At the r2SCAN+rVV10 level, Ag2GeSeS2 (space group Cmc21) shows a calculated density of 5.16 g/cm3, an E_compound − E_competing phases of 17 meV atom⁻¹ and a crystal binding energy relative to isolated atoms of 3.45 eV atom⁻¹.

At the revTPSS level, KHf4Nb2N9 (space group C2/m) shows a calculated density of 7.05 g/cm3.

At the DFT-r2SCAN level, Cu2SiSe3 (space group Imm2) shows a calculated density of 5.24 g/cm3, an E_compound − E_competing phases of 27 meV atom⁻¹ and a crystal binding energy relative to isolated atoms of 3.69 eV atom⁻¹. In experiments on Cu2SiSe3 (β, monoclinic, Cc), the density is 5.237 g/cm³ (X-ray density).

According to r2SCAN+rVV10, Cs3Ga2AlTe6 (space group I4/mcm) has a calculated density of 5.05 g/cm3, an E_compound − E_competing phases of 30 meV atom⁻¹ and a crystal binding energy relative to isolated atoms of 3.16 eV atom⁻¹.

At the DFT-r2SCAN level, ZrRu2Si2 (space group I4/mmm) shows a calculated density of 7.48 g/cm3, an E_compound − E_competing phases of 26 meV atom⁻¹, a crystal binding energy relative to isolated atoms of 6.36 eV atom⁻¹ and a total DOS at the Fermi energy of 0.32 per eV per atom.

According to r2SCAN+rVV10, CsGaC9Te2 (space group Fmmm) has a calculated density of 3.84 g/cm3, a crystal binding energy relative to isolated atoms of 6.25 eV atom⁻¹ and a total DOS at the Fermi energy of 0.019 per eV per atom.

According to DFT-r2SCAN, MgAl2O4 spinel (space group Fd-3m) has a calculated density of 3.59 g/cm3, an E_compound − E_competing phases of -41 meV atom⁻¹ and a crystal binding energy relative to isolated atoms of 6.15 eV atom⁻¹. Measurements on it find a density of 3.58 g/cm³ (spinel, transparent ceramic) and a cohesive energy of 6.101 eV per atom.

According to DFT-r2SCAN, GeV2O7 (space group P-421m) has a calculated density of 3.26 g/cm3, an E_compound − E_competing phases of 45 meV atom⁻¹ and a crystal binding energy relative to isolated atoms of 5.55 eV atom⁻¹.